Simulation summary

ZnCu2F6 (No. 58) / r²SCAN / energy above hull: 44 meV/atom / cohesive energy: 3.66 eV/atom / density: 4.72 g/cm³